Calculations on a surface Ir atom (bonded to 9 Ir, and to O of the adsorbate; 1.2 Å below the adsorbate-free surface's top heavy atom; one of 2 alike) beside intact adsorbed hexafluoroacetylacetone (enol) on Ir(111), with a quarter layer of O in fcc hollows (2×2) (coverage 0.98 per nm²) with r2SCAN ΔSCF on r2SCAN+rVV10 geometries (remark: its lab check passed, but had no case like this; a bond of the surface opens) yield a core-level Ir 4f7/2 binding energy (from the Fermi level, calibrated to one measured line) of 60.51 eV, a core-level Ir 4f7/2 binding-energy shift (relative to the substrate's own line) of -0.30 eV, an initial-state part of the Ir 4f7/2 shift (relative to the substrate's own line) of -0.32 eV and a final-state (screening) part of the Ir 4f7/2 shift (relative to the substrate's own line) of 0.02 eV.